Simulation summary

1. rhombohedral YNi4Ga2Al in R-3m, (11-20)-oriented surface, 8.0 Å film: HISS computed energy gap 0.00 eV
2. hexagonal Al3AsSb2 in P63mc: DFT-PBEsol computed energy gap 0.27 eV
3. HfTiSi4 in Pmma, (100) surface, 9.0 Å film: hybrid DFT (HSE06) computed energy gap 0.00 eV
4. rhombohedral Sc2SbTe in R3m, (11-20)-oriented surface, 6.0 Å film: DFT (LDA) computed energy gap 0.00 eV
5. tetragonal HfPd5Cu2 in I4/mmm: r2SCAN+SOC computed energy gap 0.00 eV
6. MgBePo2 in P-4m2: DD-r2SCANH computed energy gap 2.12 eV
7. orthorhombic HfTiNbSi6 in Imm2, (110)-oriented surface, 9.1 Å film: DFT (r2SCAN) computed energy gap 0.00 eV
8. triclinic NbSe2IBr in P-1: HSE06+D3(BJ) computed energy gap 1.79 eV